First-principles data

compound & space group & functional & shortest Re–O bond length [Å] & shortest Tm–O bond length [Å] & shortest Sr–O bond length [Å] \\
\hline
cubic Sr$_{2}$TmReO$_{6}$ (strontium thulium rhenium oxide) & Fm-3m, no. 225 & r2SCAN & 1.95 & 2.15 & 2.90 \\